SrZrO$_{3}$ perovskite (2 Sc_Zr + 1 O vacancy per 8 f.u.) (lowest arrangement found, stress-free, space group Pm, pseudocubic axes a ≤ b ≤ c) was studied in DFT-PBEsol (remark: not checked against measurements), where its cell length a equals 4.077 Å, its lattice constant b equals 4.078 Å, its lattice constant c equals 4.085 Å, its V/f.u. equals 67.91 Å3, its mean angle subtended at a shared anion by adjacent octahedral cations equals 155.6 ° and its largest cell-angle deviation Δθ$_{max}$ from 90° equals 0.4 °.
La,Sc-codoped polar orthorhombic (Pca2_1) ZrO$_{2}$ with La on 6.25% and Sc on 6.25% of the cation sites and compensating vacancies on 3.12% of the O sites (stress-free, one quasi-random Zr28La2Sc2O62 cell) was studied in DFT (LDA) (remark: not checked against measurements; a more distorted form of the stress-free polar phase is lower), where its a-axis lattice parameter equals 5.223 Å, its b equals 5.041 Å and its c equals 5.088 Å.
zinc blende Al0.75Sc0.25N with C on 2.08% of the anion sites and O on 2.08% of the anion sites (stress-free, one quasi-random Al36Sc12CN46O cell) was studied in r2SCAN+rVV10 (remark: not checked against measurements), where its a-axis lattice parameter equals 4.493 Å.
Within DFT (LDA), Na-B co-doped h-BN-like ZnO (4.17% Na, 4.17% B of cation sites), constrained to be planar (stress-free, one quasi-random Zn44Na2B2O48 cell) (remark: not checked against measurements) is found to have an a-axis lattice parameter of 3.336 Å and a c of 4.496 Å.
Within DFT-PBEsol, RP-phase Sr$_{4}$Ti$_{3}$O$_{10}$ co-doped with 1 La and 1 Na at the Sr site per 2 f.u. (lowest arrangement found, stress-free, space group P1, the ideal Ruddlesden-Popper cell's axes a ≤ b) (remark: not checked against measurements; the Ruddlesden-Popper cell can't hold tilts that may lower it) is found to have a cell length a of 3.869 Å, a lattice constant b of 3.872 Å, a lattice constant c of 28.059 Å, a V/f.u. of 210.22 Å3, a mean angle subtended at a shared anion by adjacent octahedral cations of 169.2 ° and a largest cell-angle deviation Δθ$_{max}$ from 90° of 0.1 °.
Within r2SCAN+rVV10, Mg/Si co-doped zinc-blende Al$_{0.67}$Sc$_{0.33}$N (8.33% Mg and 8.33% Si, as fractions of cation sites) (stress-free, one quasi-random Al24Sc16Si4Mg4N48 cell) (remark: not checked against measurements) is found to have an a-axis lattice parameter of 4.538 Å.
Within r2SCAN+rVV10, wurtzite AlN with 4.17% Ga and 4.17% Gd on the cation sublattice (stress-free, one quasi-random Al44Ga2Gd2N48 cell) (remark: not checked against measurements) is found to have an a-axis lattice parameter of 3.138 Å and a c of 5.019 Å.
Ga/Y co-doped zinc-blende AlN (12.5% Ga and 12.5% Y, as fractions of cation sites) (stress-free, one quasi-random Al36Ga6Y6N48 cell) was studied in DFT (LDA) (remark: not checked against measurements), where its a-axis lattice parameter equals 4.459 Å.